Calculated properties

[LAK on r2SCAN geometries] amorphous In-Ga oxide (In:Ga = 3:1), O atom (bonded to 3 In; 2.62 Å from the defect) at interstitial H (charge -1; as H on metal; nearest metals In at 1.7 Å, In at 2.0 Å, In at 3.0 Å, In at 3.3 Å and In at 3.4 Å) (remark: such values missed their lab check; a learned potential made the glass; usually not the lowest form at this charge): quadrupole coupling C_Q of ¹⁷O = 4.61 MHz
[LAK on r2SCAN geometries] a-InGaZnO4 model prepared by cooling at 3 K/ps, O atom (bonded to 1 In, 1 Ga and 2 Zn; 3.04 Å from the defect) at an O vacancy (charge +2; the missing O was bonded to 2 In and 2 Zn; nearest metals Zn at 2.1 Å, In at 2.2 Å, In at 2.3 Å, Zn at 2.5 Å and Ga at 2.7 Å) (remark: such values missed their lab check; a learned potential made the glass; includes a lasting rearrangement of the glass): quadrupole coupling C_Q of ¹⁷O = -3.14 MHz
[HSE06 on r2SCAN geometries] non-crystalline In-Ga oxide of metal composition In:Ga = 2:1, O atom (bonded to 2 In and 1 Ga; 3.90 Å from the defect) at an O vacancy holding one H (charge +1; as H on metal; the missing O was bonded to 2 In and 1 Ga; nearest metals In at 1.9 Å, Ga at 2.0 Å, In at 2.5 Å, In at 3.4 Å and In at 3.4 Å) (remark: such values missed their lab check; a learned potential made the glass): quadrupole coupling C_Q of ¹⁷O = 4.98 MHz
[HSE06 on r2SCAN geometries] amorphous In-Ga-Zn-O (In:Ga:Zn = 3:2:1), O atom (bonded to 4 In; 2.98 Å from the defect) at an O vacancy holding two H (charge +2; as one H on metal and a hydroxyl; the missing O was bonded to 3 In and 1 Ga; nearest metals In at 2.1 Å, In at 2.2 Å, Ga at 2.4 Å, In at 2.4 Å and Ga at 3.7 Å) (remark: such values missed their lab check; a learned potential made the glass): quadrupole coupling C_Q of ¹⁷O = -1.80 MHz
[DFT (r2SCAN)] amorphous In-Ga oxide (In:Ga = 1:5), O atom (bonded to 2 In and 1 Ga; 2.29 Å from the defect) at interstitial H (charge -1; as H on metal; nearest metals In at 1.8 Å, In at 2.0 Å, Ga at 2.8 Å, Ga at 2.8 Å and In at 3.2 Å) (remark: such values missed their lab check; a learned potential made the glass; usually not the lowest form at this charge; includes a lasting rearrangement of the glass): quadrupole coupling C_Q of ¹⁷O = 6.04 MHz, field-gradient asymmetry η = 0.67
[HSE06 on r2SCAN geometries] non-crystalline In-Zn oxide of metal composition In:Zn = 1:5, O atom (bonded to 1 In and 3 Zn; 3.20 Å from the defect) at an O vacancy (charge 0; the missing O was bonded to 1 In and 3 Zn; nearest metals Zn at 1.6 Å, Zn at 2.1 Å, Zn at 2.3 Å, In at 2.6 Å and Zn at 3.3 Å) (remark: such values missed their lab check; a learned potential made the glass): quadrupole coupling C_Q of ¹⁷O = 2.06 MHz
[HSE06 on r2SCAN geometries] non-crystalline Ga-Zn oxide of metal composition Ga:Zn = 5:1, O atom (bonded to 3 Ga; 3.53 Å from the defect) at an O vacancy (charge 0; the missing O was bonded to 2 Ga and 1 Zn; nearest metals Zn at 1.6 Å, Ga at 1.7 Å, Ga at 1.7 Å, Ga at 3.2 Å and Ga at 3.7 Å) (remark: such values missed their lab check; a learned potential made the glass): quadrupole coupling C_Q of ¹⁷O = 5.17 MHz
[DFT (r2SCAN)] amorphous In-Ga-Zn oxide (In:Ga:Zn = 1:2:1), O atom (bonded to 2 Ga and 1 Zn; 2.96 Å from the defect) at an O vacancy (charge 0; the missing O was bonded to 1 In and 2 Zn; nearest metals Zn at 1.6 Å, In at 1.6 Å, Zn at 1.9 Å, Ga at 3.4 Å and Ga at 3.6 Å) (remark: such values missed their lab check; a learned potential made the glass): quadrupole coupling C_Q of ¹⁷O = 5.69 MHz, field-gradient asymmetry η = 0.22
[HSE06 on r2SCAN geometries] non-crystalline Ga-Zn oxide of metal composition Ga:Zn = 1:1, O atom (bonded to 1 Ga and 2 Zn; 2.75 Å from the defect) at an O vacancy (charge 0; the missing O was bonded to 2 Ga and 1 Zn; nearest metals Ga at 1.2 Å, Ga at 1.7 Å, Zn at 2.7 Å, Ga at 3.1 Å and Zn at 3.3 Å) (remark: such values missed their lab check; a learned potential made the glass; the sign means little, as η is near 1): quadrupole coupling C_Q of ¹⁷O = 3.81 MHz
[LAK on r2SCAN geometries] non-crystalline In-Zn oxide of metal composition In:Zn = 1:2, O atom (bonded to 2 In and 2 Zn; 2.83 Å from the defect) (the lower in coupling of 2 such) at an O vacancy holding one H (charge -1; as H on metal; the missing O was bonded to 1 In and 3 Zn; nearest metals Zn at 1.9 Å, Zn at 2.1 Å, In at 2.3 Å, Zn at 2.4 Å and Zn at 2.8 Å) (remark: such values missed their lab check; a learned potential made the glass; it may ionize in a larger cell; metals trap two of the electrons, and in HSE06 such forms are almost never as stable as charge +1): quadrupole coupling C_Q of ¹⁷O = -1.51 MHz
[HSE06 on r2SCAN geometries] amorphous In-Ga-Zn-O (In:Ga:Zn = 2:3:1), O atom (bonded to 1 In, 1 Ga and 1 Zn at 1.84 to 2.09 Å), no defects, quench #8 (remark: such values missed their lab check; a learned potential made the glass): quadrupole coupling C_Q of ¹⁷O = 5.03 MHz
[DFT (r2SCAN)] amorphous In-Ga-Zn-O (In:Ga:Zn = 2:1:2), O atom (bonded to 1 In, 2 Ga and 1 Zn; 2.84 Å from the defect) at interstitial H (charge -1; as H on metal; nearest metals Ga at 1.7 Å, In at 1.8 Å, Zn at 3.0 Å, In at 3.0 Å and Zn at 3.1 Å) (remark: such values missed their lab check; a learned potential made the glass; usually not the lowest form at this charge; includes a lasting rearrangement of the glass): quadrupole coupling C_Q of ¹⁷O = 2.02 MHz, field-gradient asymmetry η = 0.55